Formula; Case; Method; Remark; Result
Mo/N-terminated β-Mo2N(001) with adsorbed Mo(C6H6)2(NH3); -; optB88-vdW//rev-vdW-DF2; the same calculation in rev-vdW-DF2 missed its lab check; E_f (vs. Mo(s), CH4(g), NH3(g), H2(g)) 9.04 eV
Ru(CO)2 adsorbed on N-precovered Ru(0001) with 3.9 N atoms per nm²; in-plane cell area 1.02 nm²; RPBE//rev-vdW-DF2; "the same calculation in rev-vdW-DF2 missed its lab check on clean surfaces; the search may have missed a lower arrangement of the layer"; "E_f (vs. Ru(s), CH4(g), H2O(g), H2(g)) 3.83 eV; change in adsorption energy relative to the clean surface (positive = weaker binding) 0.01 eV"
oxygen vacancy in amorphous InGaZnO4 (cooling rate 3 K/ps); averaged over sites, Fermi level at EC, chemical potential from ½O2; HISS; "a learned potential made the glass; not checked against measurements"; defect formation energy E^f[X^q] for q = +2 4.33 eV
Ti(N(CH3)2)Cl2 adsorbed on Si/Ti-terminated C54-TiSi2(131) (axes a < b < c); -; r2SCAN+rVV10//rev-vdW-DF2; the same calculation in rev-vdW-DF2 missed its lab check; ΔEf (vs. Ti(s), CH4(g), NH3(g), HCl(g), H2(g)) -4.95 eV
CCHCHC adsorbate on Rh(211); -; RPBE//rev-vdW-DF2; the same calculation in rev-vdW-DF2 missed its lab check; formation energy relative to CH4(g) and H2(g) 5.28 eV
CNC(CH3)NCHO adsorbed on Ir(111); -; RPBE//rev-vdW-DF2; the same calculation in rev-vdW-DF2 missed its lab check; reaction energy of formation from gaseous CH4, NH3, H2O and H2 6.70 eV
C_i near the SiO2/4H-SiC(1-100) interface; 5.7 Å into the amorphous SiO2 from interface 1, bonded to 1 O + 1 Si at charge +2, bonded to 1 O + 2 Si at charge -2, Fermi level at the VBM of 4H-SiC, against graphite; HISS; "one site in one model; not checked against measurements"; E^f (q = +1) 3.47 eV
atomic P adsorbed on Si-terminated PtSi(011) (axes b < a < c); -; rev-vdW-DF2; this method missed its lab check; formation energy relative to PH3(g) and H2(g) -0.23 eV